formula  symmetry  method  remark  E_mix (ref. In2Ga4P3As3 and In2Al4P3As3, both P1) [meV/atom]
In4Al5Ga3P6As6  P1  MS2  doubtful: it includes the strain energy of another functional's geometry  2.310